First-principles data

1. PdNiGeSi(100) slab in Pmn2_1, 7.0 Å thick film: DFT-PBE surface energy γ 1.3 J/m²
2. ordered Ge0.5Si0.5O2(010) slab in P2_1/c, 10.9 Å thick film: MACE-MPA-0 (machine-learned potential) surface energy γ 0.9 J/m²
3. Ti3N2 in R-3c: PET-OMat-S (machine-learned potential) ΔHf -1.5 eV per atom
4. chalcopyrite BeSnP2(110) slab, 7.6 Å thick film: DFT-PBEsol mean nearest-neighbour distance 2.223 Å, z_max − z_min of the slab's atomic positions 6.249 Å, shortest interatomic contact 2.111 Å
5. GeSiCSn(11-20) slab in R3m, 3.7 Å thick film: optB86b-vdW (remark: doubtful: it includes the strain energy of another functional's geometry) surface energy γ 1.0 J/m²
6. NbRuAl2 in I-4m2: DFT-PBEsol DOS within ~0.4 eV of EF 0.523 states/eV per atom
7. SnSSe in P3m1, antimony on the tin site (next to 6 Se), 12.5% Sb doping: PBE+D3(BJ) unit-cell edge length a 3.752 Å, lattice parameter c 11.88 Å, average distance from the impurity site to the 6 nearest atoms 2.745 Å, atomic volume change ΔΩ/Ω0 0.143 %
8. BeSiCTe in R3m, 2D form, 1-layer: PBE+D3(BJ) calculated band-gap energy 0.0 eV
9. L10 PdNi(110) slab, 3.8 Å thick film: DFT-r2SCAN work function 5.0 eV
10. orthorhombic PtSi in Pnma: r2SCAN+SOC DOS within ~0.4 eV of EF 0.242 states/eV per atom
11. In3GaAlP5 in R3m, Pb substituting for In (site 3 of 3), 16.7% Pb: DFT-PBEsol unit-cell edge length a 4.039 Å, lattice parameter c 50.56 Å, average distance from the impurity site to the 4 nearest atoms 2.715 Å, atomic volume change ΔΩ/Ω0 2.203 %
12. ordered GeS0.5Te0.5(010) slab in Cm, 4.0 Å thick film: DFT (LDA) ionisation energy 5.2 eV
13. ordered Cd0.5Zn0.5O in P3m1, manganese on the zinc site (site 2 of 3), on 1 of 9 sublattice sites: DFT-PBE unit-cell edge length a 3.429 Å, lattice parameter c 17.19 Å, average distance from the impurity site to the 4 nearest atoms 2.057 Å, atomic volume change ΔΩ/Ω0 0.378 %
14. WS3 in P4/ncc, sheet, 2 layers: HSE06@PBE CBM depth below vacuum 4.4 eV
15. CoCu4 in C2/m: MACE-MPA-0 (machine-learned potential) volume 12 Å³/atom
16. LiC6(10-10) slab in P6/mmm, 11.2 Å thick film: DFT-PBEsol DOS within ~0.2 eV of EF 0.282 states/eV per atom
17. CoPd3N in P4/mmm: PET-OMat-S (machine-learned potential) (remark: doubtful: the cell and its end members may not have kept one structure) ΔH_mix relative to Co4N (Pm-3m) and Pd4N (Pm-3m) -17.72 meV/atom
18. YAlN2(11-20) slab in P3m1, 5.2 Å thick film: DFT-PBE CBM depth below vacuum 2.3 eV
19. MgZn2O3 in P3m1, gold on the magnesium site, +0.75% biaxial strain in the (0001) plane (cubic {111}), 1 in 4 substituted: WC cell spin magnetic moment 1 μ_B, highest spin moment of any atom 0.363 μ_B
20. TaMoN2 in P-3m1, tin on the molybdenum site (site 1 of 2), on 1 of 8 sublattice sites: DFT-r2SCAN DOS within ~0.4 eV of EF 0.382 states/eV per atom
21. ordered ZnInSe1.5S0.5 in P4/mmm: PET-OMat-S (machine-learned potential) Debye temperature from elastic constants 256.4 K
22. ordered PbSe0.5Te0.5(11-20) slab in R-3m, 6.8 Å thick film: DFT-PBE work function 4.4 eV
23. Al2NP(11-20) slab in P3m1, 5.2 Å thick film: DFT-HSE06 CBM depth below vacuum 3.6 eV
24. TiMo6 in C2/m: DFT-PBEsol lowest zone-center optical phonon frequency (negative if imaginary) 122.2 cm^-1